First-principles data

hydroxylated anatase TiO2(001), with 4.7 terminal OH per nm², surface Ti atom (bonded to 6 O; 1.4 Å below the adsorbate-free surface's top heavy atom) beside the adsorbed product of the step O-H* + Ti(OEt)4 → O-Ti(OEt)3* + EtOH, coverage 0.78 per nm² | r²SCAN on r²SCAN+rVV10 geometries (remark: the real surface's full reconstruction is left out; the product may have lower forms) | Bader effective charge of titanium in the ground state: 2.29 e | Bader charge on Ti in the core-hole state, including the charge of the hole: 2.09 e
Si3N4 (space group P31c), α-Si3N4-type structure, in tension along [10-10], other stresses relaxed | r2SCAN meta-GGA | interatomic distance of the most elongated Si-N neighbor pair at 0% strain in tension: 1.729 Å | interatomic distance of the most elongated Si-N neighbor pair at 1% strain in tension: 1.738 Å | interatomic distance of the most elongated Si-N neighbor pair at 2.5% strain in tension: 1.751 Å | interatomic distance of the most elongated Si-N neighbor pair at 5% strain in tension: 1.776 Å | interatomic distance of the most elongated Si-N neighbor pair at 7.5% strain in tension: 1.806 Å | interatomic distance of the most elongated Si-N neighbor pair at 10% strain in tension: 1.843 Å
CHC(O)CHCO + O → CC(O)CHCO + OH reaction with all species adsorbed on Rh(100) | optB88-vdW//rev-vdW-DF2 (remark: the same calculation in rev-vdW-DF2 missed its lab check) | ΔE‡ from the separately adsorbed reactants: 1.01 eV
vacancy-compensated Mg-doped zinc-blende AlN (12.5% of cation sites substituted, 4.17% of N sites vacant), stress-free, one quasi-random Al42Mg6N46 cell | r²SCAN+rVV10 (remark: not checked against measurements) | unit-cell parameter a: 4.421 Å
the gas-phase ligand exchange Co(acac)2 + BCl3 → Co(acac)Cl + BCl2OC(CH3)(CHC(CH3)(O)), acac: acetylacetonate | transition-state theory with Eckart tunneling on PW6B95-D3(BJ)//ωB97X-D3(BJ) (remark: not checked against measurements; overstated, as the saddle lies below the reactants) | common logarithm of the high-pressure limiting rate coefficient in cm³ molecule⁻¹ s⁻¹ at 100 °C: -11.5 | common logarithm of the high-pressure limiting rate coefficient in cm³ molecule⁻¹ s⁻¹ at 200 °C: -12.2 | common logarithm of the high-pressure limiting rate coefficient in cm³ molecule⁻¹ s⁻¹ at 300 °C: -12.7 | common logarithm of the high-pressure limiting rate coefficient in cm³ molecule⁻¹ s⁻¹ at 400 °C: -13.0
α-cristobalite SiO2(101) with 4.9 single silanols per nm², band of the O-H stretch of weakly hydrogen-bonded OH bonded to Si (the lower in wavenumber of 2 such; one mode per cell) at the reacting site before the step In-O-H* + HfCl4 → In-O-HfCl3* + HCl (earlier: InMe3 binds at O-H and loses Me as CH4, then H2O replaces the grafted group's Me with OH, releasing CH4 (twice)), 1.6 nm² cell | rev-vdW-DF2 (remark: not checked against measurements) | IR intensity per cell from the dynamic dipole normal to the surface: 15 km/mol
a Si vacancy near the interface of Si4O5N2 on Si(001), 1.0 Å into the Si from interface 1, at a site bonded to 1 O + 3 Si | HSE06 hybrid DFT (remark: one site in one model) | M_tot (spin) for charge state -1: 1 μ_B | shortest O–Si separation across the vacancy, charge state -1: 1.72 Å | largest atomic Hirshfeld spin population, on Si, charge state -1: 0.48 μ_B
a-InGaZnO (In:Ga:Zn = 10:1:1), O atom (bonded to 4 In; to 3 In without the defect; 3.44 Å from the defect) at an O vacancy holding one H (charge -1; as H on metal; the missing O was bonded to 3 In and 1 Zn; nearest metals In at 2.1 Å, In at 2.1 Å, Zn at 2.2 Å, In at 2.6 Å and Zn at 3.7 Å) | HSE06 on r²SCAN geometries (remark: such values missed their lab check; a learned potential made the glass; it may ionize in a larger cell; metals trap two of the electrons, and in HSE06 such forms are almost never as stable as charge +1) | C_Q (e²qQ/h) of ¹⁷O: 4.58 MHz
an O vacancy near the interface of amorphous Al2O3 on bixbyite In2O3(001), 3.1 Å into the amorphous Al2O3 from interface 2, at a site bonded to 3 Al | HSE06 hybrid DFT (remark: one site in one model; this method missed its lab check) | one third of the trace of the 27Al hyperfine tensor A, atom with the most spin, charge state +1: 796.6 MHz
hydroxylated monoclinic ZrO2(-111), with 4.5 bridging OH per nm², surface Zr atom (bonded to 2 H and 6 O; 1.7 Å below the adsorbate-free surface's top heavy atom) beside intact adsorbed SiH3(NiPr2), coverage 0.75 per nm² | r²SCAN+rVV10 (remark: a bond of the surface opens) | length of the shortest zirconium–hydrogen bond: 1.94 Å | longest Zr-H bond distance: 2.06 Å | length of the shortest zirconium–oxygen bond: 2.04 Å | longest Zr-O bond distance: 2.37 Å
Si3N4 on (001) silicon, Si atom (bonded to 4 N at 1.72 to 1.78 Å; 2.7 Å from the defect's centre; 3.8 Å into the amorphous Si3N4 from the interface) at an N vacancy (charge +1; 1.6 Å into the amorphous Si3N4 from the interface) in a stack | r²SCAN ΔSCF on HSE06 geometries (remark: atoms' shifts narrowly missed their lab check; one small model of the interface; the frozen core made Si's shifts 12% too large in test molecules; includes this model's interface dipole) | silicon 2p core-electron binding energy relative to its average inside the Si with the defect absent: 3.06 eV
wurtzite ZnO (space group P63mc), N on O's site next to a vacancy of Zn, charge +1, C1 symmetry, local vibrational mode: the 3rd highest of 3, in a phonon gap | PBEsol at r²SCAN's lattice (remark: its lab check passed, but had no case like this; the defect's name may not fit its relaxed structure) | harm. freq.: 320 cm^-1